formula & case & theory & remark & transition-state level on the energy profile, with the gas-phase reactant as zero [eV] \\
\hline
reaction BH3* → BH2* + H* on Ru(0001) precovered with 1.3 hfac per nm² & 1.59 nm² cell, hfac: hexafluoroacetylacetonate & rev-vdW-DF2 & this method missed its lab check on clean surfaces' barriers; any barrier to entering the layer is left out & -2.75 \\